Calculated properties

When a complex of a missing N atom and H in an interstitial position in β-Si3N4 (charge -3, spin 1/2, on the N site with 3 Si at a mean 1.74 Å, about Cs symmetry, nucleus: Si with 4 N at 1.71 to 1.75 Å, 5.01 Å from the atom with the most spin, mean of 2 alike) is calculated with PBEsol on HSE06 geometries (remark: the isotropic part lacks core polarization), the ²⁹Si a_iso is -70.5 MHz and the b(²⁹Si) (A∥ = a + 2b) is -2.44 MHz.
When substitutional Cu on the Si site in low quartz (SiO2) (charge +1, spin 2, about C2 symmetry, nucleus: Si with 4 O at 1.60 to 1.65 Å, 3.08 Å from the atom with the most spin, mean of 2 alike) is calculated with HSE (remark: a lower, rearranged state exists; the isotropic part lacks core polarization), the ²⁹Si a_iso is 4.17 MHz and the b(²⁹Si) (A∥ = a + 2b) is -0.43 MHz.
When a complex of Au on a lattice site and B on a lattice site in Si (charge 0, spin 1, about C1 symmetry, nucleus: Si with 3 Si at 2.34 to 2.38 Å and 1 Au at 2.48 Å, 4.06 Å from the atom with the most spin) is calculated with r2SCAN on HSE06 geometries (remark: the ground state is unsure; the isotropic part lacks core polarization), the ²⁹Si a_iso is -55.2 MHz and the b(²⁹Si) (A∥ = a + 2b) is -11.4 MHz.
When a complex of substitutional F on the C site and a missing Si atom in 4H-SiC (4H polytype, charge -2, spin 1/2, on the hexagonal site of Si and the quasi-cubic site of C, about C1 symmetry, nucleus: Si with 4 C at 1.84 to 1.89 Å, 1.84 Å from the atom with the most spin) is calculated with HSE (remark: the isotropic part lacks core polarization), the ²⁹Si a_iso is 31.8 MHz and the b(²⁹Si) (A∥ = a + 2b) is 0.81 MHz.